Computed values

PET-OMAD-S (machine-learned potential) predicts that hexagonal Mn-Ir compound Mn3Ir (No. 194) (-2.25% uniaxial strain along [1-100], other dimensions held) has an energy difference ΔE with respect to the unstrained lattice of 9.321 meV per atom and a uniaxial normal stress (compression negative) of -12.35 GPa.

DFT-PBE gives a free-standing 2D crystal of tin selenide SnSe2 (+2.4% uniaxial strain in its plane, at right angles to a shortest lattice vector) (remark: without LO-TO splitting) an ω_max(Γ) of 245 cm⁻¹.

rSCAN gives rhombohedral hafnium zirconium vanadium nitride Hf2Zr2VN5 (No. 166) a N(E) within ~0.2 eV of E_F of 0.396 states/eV per atom.

DFT (LDA) gives monoclinic AlB5N4Sb2 (No. 8) a formation energy of -0.47 eV/atom.

DFT-PBE gives rhombohedral scandium yttrium aluminum oxide ScY2AlO6 (No. 146) (remark: without LO-TO splitting) an ω_max(Γ) of 623 cm⁻¹.

SevenNet-0 (machine-learned potential) predicts that Cu5AuSn2 (Amm2) has a formation energy of -0.01 eV/atom.

rev-vdW-DF2 predicts that monoclinic SnGe7S2Se6 (No. 6) (-0.8% biaxial strain in the (001) plane) has a lattice parameter along the a axis of 4.320 Å, a cell parameter along the b axis of 3.855 Å, a c lattice constant of 22.18 Å, a density of 5.237 g/cm3, an average nearest-neighbor distance of 2.554 Å and a d_min(Sn–first shell) of 2.672 Å.

MACE-MPA-0 (machine-learned potential) predicts that cubic SrTiO3 (-4.5% uniaxial strain along [111]) has an energy difference ΔE with respect to the unstrained lattice of 22.15 meV per atom and a uniaxial normal stress (compression negative) of -12.86 GPa.

DFT-PBE predicts that monoclinic InGaScAlO6 (No. 8) (-1.2% biaxial strain in the (001) plane) has a reciprocal of the direction-averaged inverse hole effective mass of 2.676 m₀.

DFT-PBEsol predicts that VB2 (P63/mmc) has a C33 of 629.9 GPa, a C44 of 254.1 GPa, a Poisson's ratio (Hill) of 0.161, a longitudinal acoustic velocity (polycrystalline average) of 11.07 km s⁻¹, a transverse sound velocity v_t of the polycrystalline aggregate of 7.036 km s⁻¹ and a Debye characteristic temperature from elastic data of 1143 K. In experiments on VB2 (P6/mmm), the Debye temperature is 693 K (calorimetric, low temperature, acoustic modes only convention, low-temperature heat capacity).

TPSS predicts that perovskite RbMnF3 (Pm-3m) (+2.4% biaxial strain in the (001) plane) has a magnetic moment of 0.00 μB/atom.

DFT-PBEsol predicts that tetragonal Ba-Zr-In compound BaZrIn6 (No. 123) (-1% uniaxial strain along [001]) has a mean atomic volume of 24.9 Å3/atom.